Calculated properties

AM05 run on BiGaS3 (P21/m) (remark: doubtful: it includes the strain energy of another functional's geometry) finished: ΔE_f = -0.49 eV per atom
HSE06@PBE run on SnSi3O8 (Cmmm) finished: computed E_g (direct) = 5.360 eV
DFT (PBEsol) run on β-Li3PO4, at a pressure of 3 GPa finished: effective mass of electrons = 0.62 m₀
CHGNet 0.3.0 (machine-learned potential) run on MnFeTe2 (P-3m1), +1% axial strain along [0001] at fixed cross-section finished: ΔE vs. the undeformed cell = 0.580 meV/atom, uniaxial tensile stress (negative in compression) = 0.521 GPa
DFT (PBE) run on ZrTiN2O (Cc), ε_biax = -2% in the (001) plane finished: volume = 11.6 Å^3/atom
PBE+D3(BJ) run on TaPtS4 (C2/m), at 4 GPa finished: mean density of states in a window of roughly ±0.2 eV centred on E_F = 0.553 states/eV per atom
PET-MAD-S 1.6 (machine-learned potential) run on cubic CsO4Cl, ε_biax = +1.6% in the (001) plane finished: lowest q = 0 optical phonon frequency ν_opt (minus sign if imaginary) = 52.01 cm-1
PBE+U run on MgCoTi2O6 (R3) (remark: doubtful: the run may have ended in a false, metastable or unconverged electronic or spin state) finished: largest single-site spin moment (m_max) = 2.637 μB
SevenNet-0 (machine-learned potential) run on Co6PtPd (P4/mmm) (remark: without LO-TO splitting) finished: highest-frequency Γ mode without LO–TO splitting = 198 cm-1
DFT (PBE) run on Ce2Ni2In (P4/mbm), on the lattice of La2Ni2In finished: mean density of states in a window of roughly ±0.2 eV centred on E_F = 2.095 states/eV per atom, spin polarisation near the Fermi level = 31.59 %, largest single-site spin moment (m_max) = 0.298 μB
DFT-LDA run on Ru2Cu (I4/mcm), using the Co2Cu cell parameters finished: computed energy gap = 0.00 eV
DFT (PBE) run on TbCoBi3 (Pbcm) finished: lattice constant a = 12.71 Å, b = 6.448 Å, c-axis length = 6.233 Å
DFT (PBE) run on Rb2Sn2H5Br (P4/mmm) (remark: doubtful) finished: mean density of states in a window of roughly ±0.2 eV centred on E_F = 0.069 states/eV per atom
HSE06@PBE run on GaS, sheet, biaxial strain ε_∥ = +2.4% finished: VBM depth below vacuum = 6.60 eV
DFT (PBEsol) run on Ba2AuSbS4 (Pmmm) finished: mean density of states in a window of roughly ±0.2 eV centred on E_F = 0.281 states/eV per atom
DFT (PBEsol) run on HfTi3Si4 (Pmmm), under uniaxial strain of -0.75% in the [001] direction finished: mean density of states in a window of roughly ±0.2 eV centred on E_F = 0.531 states/eV per atom, ΔE vs. the undeformed cell = 0.474 meV/atom, uniaxial tensile stress (negative in compression) = -1.315 GPa
PET-MAD-S 1.6 (machine-learned potential) run on CuTe2Cl, sheet (remark: without LO-TO splitting) finished: highest-frequency Γ mode without LO–TO splitting = 238 cm-1
DFT (PBE) run on MgVPCl (P4/mmm), ε_biax = -2.25% in the (001) plane finished: magnetization M = 0.00 Bohr magnetons per atom
HSE06@PBE run on YLuSi2O7 (C2) finished: computed E_g (direct) = 6.796 eV
TPSS run on MgCuO2 (P-6m2) finished: mean density of states in a window of roughly ±0.2 eV centred on E_F = 0.460 states/eV per atom, mean Fermi velocity ⟨v_F⟩ = 2.893 10⁵ m/s
r2SCAN meta-GGA run on WMo5N6 (P-3m1) finished: mean density of states in a window of roughly ±0.4 eV centred on E_F = 0.458 states/eV per atom
MACE-MPA-0 (machine-learned potential) run on TaVSe5 (I4mm), at a pressure of 6 GPa finished: volume = 24.0 Å^3/atom
DFT (PBEsol) run on PtNi3Si4 (Pm), (001) in-plane biaxial strain of +1%, no out-of-plane cell relaxation finished: avg. NN distance r_NN = 2.312 Å, shortest Ni–X distance (X in the first shell) = 2.252 Å, distance from Ni to its farthest first-shell neighbor = 2.775 Å
rSCAN run on HfGeO4 (Pmmm) finished: effective mass of electrons = 0.27 m₀